{"compound": "orthorhombic NbNiRu", "space_group": "Amm2, no. 38", "method": "r2SCAN", "colour CIELAB (L*)": 83, "colour CIELAB (a*)": 1, "colour CIELAB (b*)": 0.00, "colour CIELAB (C*)": 1}
{"compound": "triclinic MgCr₂F₁₂", "space_group": "P1̄, no. 2", "method": "r2SCAN+U+rVV10", "electron mass within layers [m_e]": 7.5, "electron density of states mass [m_e]": 6.6, "effective density of conduction states at 300 K [per cm³]": 4.2e+20, "distance to the next conduction band of its spin [eV]": 0.00, "distance to the conduction bottom of the other spin [eV]": 0.88, "hole mass [m_e]": 8.4}